Simulation summary

Calculations on WBO4 (space group I41/a) with r²SCAN+U yield a density of 9.02 g/cm³ and an energy above competing phases of 209 meV/atom.
With DFT (r2SCAN), we obtain for monoclinic V2Cr3Si (space group No. 10) a largest atomic moment of 1.62 μB, a magnetisation of 0.05 T, a size of the spin polarisation at Fermi level of 5 % and a lead of parallel spins over the best other order of -14 meV per magnetic atom.
With DFT (r2SCAN), we obtain for hexagonal Pd3In (space group No. 194) a shear modulus of 42 GPa and a Young's modulus of 115 GPa.
With DFT (r2SCAN), we obtain for Y2TiN2 (space group P63/mmc) a density of 5.09 g/cm³, an energy above competing phases of 283 meV/atom, a cohesive energy of 5.83 eV/atom and a states at Fermi level of 0.42 per eV per atom.
Calculations on the (013) surface of MgAlVO4 (space group Imma) with DFT (r2SCAN) yield a surface energy of 1.71 J/m².
Calculations on the triclinic CsZn4Fe5S12 (10-1) surface (space group No. 1) with DFT (r2SCAN) (remark: may be polar) yield a surface energy of 0.48 J/m².
With DFT (r2SCAN), we obtain for trigonal Cu2Zn3O4 (space group No. 164) a volume of 12.3 Å³ per atom.
With DFT (r2SCAN), we obtain for Hf3Ta3Sn5 (space group P63/mmc) (no spin) a volume of 20.6 Å³ per atom.
Calculations on rhombohedral Ti4Ge2N7 (space group No. 166) with DFT (r2SCAN) yield a calculated band gap of 0.00 eV.
Calculations on the hexagonal LuScVFe3 (10-10) surface (space group No. 186) with DFT (r2SCAN) yield a work function of 3.14 eV.
Calculations on trigonal ZrCo3Ga2 (space group No. 164) with DFT (r2SCAN) yield a net moment of 0.00 μB per atom.
With r²SCAN+rVV10, we obtain for Tm2GeTe4 (space group P2/c) a density of 6.95 g/cm³ and an energy above competing phases of 60 meV/atom.
Calculations on monoclinic CaCrSi2O6 (space group No. 15) with r²SCAN+U yield a net moment of 0.00 μB per atom.
Calculations on rhombohedral Mg3NBr (space group No. 160) with DFT (r2SCAN) yield a density of 3.07 g/cm³, an energy above competing phases of 252 meV/atom, a cohesive energy of 2.97 eV/atom and a states at Fermi level of 0.12 per eV per atom.
With DFT (r2SCAN), we obtain for the orthorhombic TaRhCu (001) surface (space group No. 63) a work function of 4.86 eV.
Calculations on the beta-molybdenum monoboride (150) surface (space group No. 63) with DFT (r2SCAN) yield a surface energy of 3.03 J/m².